Computed values

compound & space group & functional & result \\
\hline
monoclinic VF$_{3}$·2H$_{2}$O & P2$_{1}$/c & r²SCAN+U+rVV10 & largest spin moment within a sphere 1.51 μB; mean spin splitting in the top 1 eV of filled states 0.004 eV; mean spin splitting in the bottom 1 eV of empty states 0.00 eV \\
tetragonal TbGa$_{6}$ & P4/nbm & r²SCAN & interband ε2 (3 eV) 29; interband ε2 (5 eV) 6.3 \\
Sr2Mg3Ag & R-3m & r²SCAN & mean Bader charge (Sr) 1.19 e; mean Bader charge (Mg) -0.13 e; mean Bader charge (Ag) -1.99 e \\
K2InMoF6 & Pmmn & r²SCAN+U & formation energy -2.7 eV/atom \\
Ca2Au3Al2 & Cmcm & r²SCAN & field gradient Vzz (Al) 1.22 ×10²¹ V/m²; field gradient's asymmetry (Al) 0.40; quadrupole coupling size (Al) 4.32 MHz; highest NQR line (Al) 1.26 MHz \\
orthorhombic MgRuIn & Cmcm & r²SCAN & formation energy -0.1 eV/atom \\
orthorhombic YAg$_{6}$In$_{6}$ & Immm & r²SCAN & states at the Fermi level per eV per atom of its element (Y 4d) 0.80; states at the Fermi level per eV per atom of its element (Ag 4d) 0.046; states at the Fermi level per eV per atom of its element (In 5s) 0.077; states at the Fermi level per eV per atom of its element (In 5p) 0.30 \\
orthorhombic CaMg$_{4}$Zn$_{2}$ & Cmmm & r²SCAN & field gradient Vzz (Ca) 0.65 ×10²¹ V/m²; field gradient's asymmetry (Ca) 0.23; quadrupole coupling size (Ca) 0.638 MHz; highest NQR line (Ca) 0.136 MHz; field gradient Vzz (Zn) -2.56 ×10²¹ V/m²; field gradient's asymmetry (Zn) 0.57 \\
monoclinic Zr$_{2}$Bi & C2/m & r²SCAN & formation energy -0.4 eV/atom \\
monoclinic RbCuVCl$_{6}$ & C2 & r²SCAN+U+rVV10 & energy above hull 39 meV/atom; density 2.80 g/cm³ \\
ScFeCoSi2 & I-4m2 & r²SCAN & shear modulus 98.4 GPa; Young's modulus 247 GPa; Poisson ratio 0.26; density 5.29 g/cm³; hydrostatic bulk modulus 170 GPa; universal anisotropy index 0.07 \\
tetragonal Sr$_{2}$CaPt$_{2}$ & P4/mbm & r²SCAN & quadrupole coupling size (Ca) 2.84 MHz; highest NQR line (Ca) 0.609 MHz \\
triclinic FeSb$_{2}$O$_{3}$Br$_{2}$ & P-1 & HSE06 & calculated least direct gap 2.90 eV; calculated band gap with spin-orbit coupling 2.83 eV \\
monoclinic TlMnF$_{4}$·H$_{2}$O & C2/c & r²SCAN+U & gap slope with pressure -92.0 meV/GPa; calculated gap slope with log volume 2.37 eV; log moment slope with log volume 0.08; hydrostatic bulk modulus 25.7 GPa \\
brownmillerite Sr2In2O5 & Ima2 & r²SCAN & r2SCAN gap without the coupling 1.46 eV \\
orthorhombic Nd$_{2}$Ni$_{2}$Al & Immm & r²SCAN & mean Bader basin volume (Nd) 21.1 Å³; mean Bader basin volume (Ni) 20.5 Å³; mean Bader basin volume (Al) 17.0 Å³ \\
orthorhombic NbW$_{3}$ & Immm & r²SCAN & states at Fermi level with spin-orbit coupling 0.38 per eV per atom; cohesive energy with spin-orbit coupling 7.33 eV/atom \\
trigonal Pb$_{2}$SnAs$_{2}$S$_{6}$ & P-3 & r²SCAN+rVV10 shifted to the HSE06 gap & refractive index at 589 nm (across c) 3.76; refractive index at 589 nm (along c) 3.35 \\
cubic NaMgCoH$_{6}$ & F-43m & r²SCAN & electron density of states mass 1.4 m_e; effective density of conduction states at 300 K 4.2e+19 per cm³; distance to the next conduction band 2.59 eV; hole mass 17 m_e; distance to the next valence band 0.00 eV \\
rhombohedral LaPd$_{2}$Ga & R-3m & r²SCAN & shear modulus 29.3 GPa; Young's modulus 79.3 GPa; Poisson ratio 0.36; density 8.44 g/cm³; hydrostatic bulk modulus 89.8 GPa; universal anisotropy index 0.43 \\
triclinic C$_{28}$H$_{18}$N$_{4}$O$_{8}$Zn$_{2}$ & P-1 & r²SCAN+rVV10 & electrons per atom (filled shells, N 2p) 3.5; band centre from the valence band top (filled shells, N 2p) -5.23 eV; electrons per atom (filled shells, H 1s) 0.7; band centre from the valence band top (filled shells, H 1s) -5.85 eV; electrons per atom (filled shells, Zn 3d) 9.9; band centre from the valence band top (filled shells, Zn 3d) -4.29 eV \\
orthorhombic YCo$_{2}$GaC & Cmcm & r²SCAN & elastic constant (C44) 53.9 GPa; elastic constant (C55) 101 GPa; elastic constant (C66) 68.3 GPa \\
monoclinic Sr$_{2}$Au$_{6}$ZnAl & C2/m & r²SCAN & electrons per atom (filled shells, Au 5d) 9.8; band centre from the Fermi level (filled shells, Au 5d) -4.78 eV; electrons per atom (filled shells, Zn 3d) 10; band centre from the Fermi level (filled shells, Zn 3d) -7.64 eV; electrons per atom (filled shells, Al 3p) 2.7; band centre from the Fermi level (filled shells, Al 3p) -3.46 eV \\
orthorhombic ErPt$_{2}$Si & Pnma & r²SCAN & states at the Fermi level 0.35 per eV per atom \\